DFT (r2SCAN) gives a Cl-on-C substitution next to a C-on-Si antisite in 4H-SiC in #186 (4H polytype, charge +3, Cs symmetry, local vibrational mode: the highest of 4) (remark: may lie within the host's longitudinal optical band) a mode kinetic energy fraction on the defect C of 0.51, a proportion of the vibrational mode's kinetic energy localised on one carbon atom 1.52 Å from the defect's carbon of 0.14, a proportion of the vibrational mode's kinetic energy localised on one carbon atom 1.53 Å from the defect's carbon of 0.12, a proportion of the vibrational mode's kinetic energy localised on one carbon atom 1.54 Å from the defect's carbon of 0.06 and a tilt of the defect C atom's oscillation direction away from the c-axis of 86 °. DFT (r2SCAN) predicts that H in an interstitial position next to a Ca-on-Hf substitution in monoclinic HfO2 (charge -1, C1 symmetry, local vibrational mode: the highest of 3, mainly a stretch of O-H) has a mode kinetic energy fraction on the defect H of 0.94 and a modal KE fraction (O neighbour, 0.99 Å from defect H) of 0.06. DFT (r2SCAN) predicts that N in an interstitial position next to substitutional As in diamond cubic Si in #227 (charge 0, Cs symmetry, local vibrational mode: the 3rd highest of 3) has a mode KE fraction on one Si (1.80 Å from defect N) of 0.54, a mode KE fraction on one Si (1.73 Å from defect N) of 0.16, a mode kinetic energy fraction on the defect N of 0.14 and a mode KE fraction on one Si (1.71 Å from defect N) of 0.06. DFT (r2SCAN) predicts that a S-on-O substitution next to a N-on-O substitution in alpha-quartz SiO2 (charge +1, C1 symmetry, local vibrational mode: the only one, in a phonon gap) has a mode kinetic energy fraction on the defect N of 0.76, a mode KE fraction on one Si (1.77 Å from defect N) of 0.08, a mode KE fraction on one Si (1.76 Å from defect N) of 0.08 and a tilt of the defect N atom's oscillation direction away from the c-axis of 56 °. DFT (r2SCAN) gives H in an interstitial position next to a F-on-N substitution in wurtzite GaN (charge +1, C1 symmetry, local vibrational mode: the highest of 4) a mode kinetic energy fraction on the defect H of 0.99 and a tilt of the defect H atom's oscillation direction away from the c-axis of 86 °.